Calculated properties

With r2SCAN with HSE06 band edges, we obtain for a Ta_Ga center in ordered Ga0.75Al0.25P [P-43m] (an ordered alloy, in the growth that favours it most, with chemical potentials relative to the elements of -1 eV for Ta and 0 eV for Ga) (remark: the defect may not keep this charge in a larger cell; not checked against measurements) a defect formation energy of the -2 charge state for E_F at the valence band edge of 7.96 eV. With PBEsol on r2SCAN+rVV10 geometries, we obtain for a shorted capacitor of wurtzite Al0.67Sc0.33N (0001) between Ru(0001) electrodes (8 cation planes thick, ordered alloy with zigzag chains of the rarer cation, hcp Ru strained to fit the film, abrupt single-domain model, with 1/3 N removed for each outermost cation at its top interface, polarized away from the top interface) (remark: not checked against measurements) a top-interface n-type SBH change from its stoichiometric value of -0.11 eV.